- Na15CuSi16O16N16 (space group P1), (010) surface: r2SCAN surface energy σ 0.47 J m⁻²
- BiSiAsO6 (space group P312), (2-1-12) surface: r2SCAN surface energy σ 0.97 J m⁻²